First-principles data

With transition-state theory on optB88-vdW//r2SCAN+rVV10, we obtain for the reaction [C2H5S]* + Hf(NMe2)4 → NMe2* + [C2H5S]Hf(NMe2)3 (Hf(NMe2)4 = tetrakis(dimethylamido)hafnium) at a full inhibitor layer of diethyl sulfide (bound by Et2S → C2H5S* + C2H5*; 2.7 per nm²), less one molecule per cell, on bare W(110) surface (1.48 nm² cell, gas at 10 Pa) (remark: not checked against measurements; from a constrained structure, not a true saddle; the products lie above the transition state; with estimated vibrations) a log10(k/s⁻¹) from the adsorbed state at 250 °C of -3.7.
Calculations on Mn at the Σ9 (221)[1-10] symmetric tilt grain boundary in fcc Ir (substituting for Ir, 4.51 solute atoms per nm²) with PBEsol + Landauer transport (remark: the same calculation in r2SCAN missed its lab check on pure metals' clean boundaries; what a magnetic solute adds depends strongly on the functional; may not be converged) yield an increase in resistance-area product over the clean boundary of 0.135 fΩ m², a resistance-area product of 0.745 fΩ m², a mean electron reflection probability of 59.5 % and a Landauer conductance per unit cross-sectional area of 0.7989 ×10¹⁵ S/m².
With ωB97M-V//ωB97X-D3(BJ), we obtain for the gas-phase dissociative electron attachment e⁻ + SH(NEtMe) → SH + NEtMe⁻ (remark: not checked against measurements) a thermodynamic threshold (T = 0 K) of 1.94 eV.
With r2SCAN+rVV10, we obtain for a full inhibitor layer of hexafluoroacetylacetone (enol) (bound by Hhfac → C5HO2F6* + ½ H2) on bare Cu(111) surface (1.48 nm² cell, 2.7 molecules per nm²) a largest gap diameter with the least tightly bound molecule missing of 3.9 Å, a covered area fraction (van der Waals spheres) of 0.97, a maximum opening diameter of 0.8 Å and a mean thickness of the molecular layer, from the surface to each molecule's top atom of 5.1 Å.
With B3LYP-D4/C-PCM with no outer waters, we obtain for aqueous-phase [VO2(C4H4O6)(H2O)]− (distorted trigonal bipyramidal, singlet, ligand bound by 1 alcohol O and 1 carboxyl O, protonated at alcohol O and carboxyl O; ligand, in any protonation state: L-tartrate) a length of the O–H bond to the most positive H atom of 0.972 Å, a zero-point vibrational energy (ZPVE) of 325.4 kJ/mol and a vanadium coordination number (CN) of 5.
With HSE06 on r2SCAN+rVV10 geometries, we obtain for 2H-MoS2 (P63/mmc) with Nb on 12.5% of the Mo sites (2.3×10²¹ cm⁻³) (bulk layered crystal, periodic array of neutral dopants, at the undoped r2SCAN+rVV10 lattice, no spin-orbit coupling) (remark: not checked against measurements) a hole Fermi energy Ev − EF of the undoped host at equal hole density in the rigid-band approximation of 0.717 eV and a rigid-band DOS at EF of the host at the same p-type carrier concentration of 9.9e+21 per eV per cm³.
Calculations on the reaction O-H* + RuCp2 → O-Ru(C5H5)* + CpH (RuCp2 = bis(cyclopentadienyl)ruthenium) on hydroxylated monoclinic ZrO2(-111), with 4.5 bridging OH per nm² (1.33 nm² cell) with optB88-vdW//r2SCAN+rVV10 (remark: not checked against measurements) yield an adsorbed-product state energy with respect to the isolated reactants of 0.24 eV, an E(separated products) − E(separated reactants) of 1.77 eV, a ΔE_rxn (separated reactants → separated products, surface annealed) of 0.72 eV and an energy cost of desorbing the volatile by-product of 1.53 eV.
With r2SCAN, we obtain for Ti-doped polar orthorhombic Hf0.5Zr0.5O2 (Pca2₁) with Ti on 6.25% of cation sites ((111) film at +1% biaxial strain, one quasi-random Hf15Zr15Ti2O64 cell, single domain, axis 1 the long one and 3 along the polarization as counted from fluorite) (remark: not checked against measurements) an e33 piezoelectric coefficient of -1.77 C/m2, an e31 piezoelectric coefficient of -3.33 C/m2, an e32 piezoelectric coefficient of -2.18 C/m2, an e15 piezoelectric coefficient of -0.61 C/m2 and an e24 piezoelectric coefficient of 0.61 C/m2.
Calculations on the aqueous cleavage of the Si-N bond of SiF-NH at a corner of the cage Si4(NH)6, whose other corners bear H (a cluster model of silicon nitride) by water (3 further explicit waters, in pure water, associative path) with LC-ωPBE-D3(BJ)/SMD//B3LYP-D4 (remark: this method missed its lab check; the change with temperature is unreliable; ωB97M-V's Si-N barriers are far below those from measured etch rates) yield a log10(k_Eyring/s⁻¹) per bond at 80 °C in pure water of 1.2 and a log10(k_Eyring/s⁻¹) per bond at 160 °C in pure water of 1.7.
Calculations on wurtzite Al0.67Sc0.33N with Si on 12.5% of the cation sites and compensating vacancies on 4.17% of the cation sites (stress-free, one quasi-random Al24Sc16Si6N48 cell, uniform polarization reversal through the layered hexagonal structure) with r2SCAN (remark: the same calculation in r2SCAN+rVV10 missed its lab check; real films switch at far lower fields) yield an intrinsic coercive field from max. dE/dP along the path, forward switching of 18.6 MV/cm and an Ec (intrinsic, max. path slope, backward) of 17.7 MV/cm.
With r2SCAN+rVV10, we obtain for a pseudomorphic Ag film on Pt(110) a misfit strain εm of the film, referenced to its own fcc (110) (tensile positive) of -3.7 %.
With HISS, we obtain for interstitial H next to interstitial O in diamond cubic Si (space group Fd-3m) (net spin 0 μB at charge +1 and 1 μB at charge 0) (remark: one charge is never the lowest (negative U)) a ΔQ (+1/0) of 1.15 amu^½ Å and a maximum ionic displacement between the +1 and 0 charge states of 0.13 Å.
With r2SCAN, we obtain for Si3Ge in the P-4m2 structure with 0.694% substitution of Si by Sb (2.5×10²⁰ cm⁻³) (ordered alloy, periodic array of neutral dopants, site beside 2 Si and 2 Ge, at the undoped r2SCAN lattice, site symmetry mm2, no spin-orbit coupling) (remark: not checked against measurements; another form is close in energy, and other methods may prefer it) a host-core-aligned shift of the valence band maximum (VBM) with doping of -0.013 eV, a VBM spectral weight of 99 %, a fraction of the valence band edge state on antimony of 0.7 %, a dopant-induced CB edge shift (host-core reference) of -0.026 eV, a retained spectral weight at the conduction band minimum (CBM) of 100 % and a Sb contribution to the conduction band minimum of 1.4 %.
Calculations on the reaction O-H* + HfCp2Cl2 → O-Hf(C5H5)Cl2* + CpH (HfCp2Cl2 = dichlorobis(cyclopentadienyl)hafnium) at a full inhibitor layer of acetic acid (bound by AcOH + OH* → C2H3O2* + H2O; 3.4 per nm²) on a-SiO2 with an OH site density of 4.1 sites/nm² (1.45 nm² cell, gas at 10 Pa) with transition-state theory on optB88-vdW//r2SCAN+rVV10 (remark: not checked against measurements; a spectator ligand has slipped on or left its metal; one patch of a glass that a learned potential made; the slab has a lower form; with estimated vibrations) yield a log10(k/s⁻¹) from the adsorbed state at 250 °C of -21.0.
With PBE0-D3(BJ)/SMD//B3LYP-D4, we obtain for water attack on Ge(OH)3-H with Ge–H bond rupture in aqueous media (3 further explicit waters, in pure water, associative path) (remark: this method missed its lab check; in ωB97M-V/SMD it lies below a neighboring minimum, so is no barrier from that side) a free energy of TS1 with respect to the isolated reactants at 25 °C (Ge–O formation with 2 H transfers) of 68.9 kJ/mol.
Calculations on the reaction BH2* + H* → BH* + H2(g) (elimination from an adsorbed fragment; the group's H leaves with the other site's H) at the two atoms of one dimer (Ge-BH2 and Ge-H) on otherwise H-covered Si(001)-2×1 (2.36 nm² cell) with transition-state theory on HSE06-D3(BJ)//r2SCAN+rVV10 (remark: not checked against measurements; other bonds change too; the surface rearranged as it relaxed) yield a log10 kIS→TS (k in s⁻¹, IS = start of the path) at 400 °C of 2.7, a log10 kIS→TS (k in s⁻¹, IS = start of the path) at 600 °C of 5.5, a log10 kIS→TS (k in s⁻¹, IS = start of the path) at 800 °C of 7.3 and a log10 kIS→TS (k in s⁻¹, IS = start of the path) at 1000 °C of 8.5.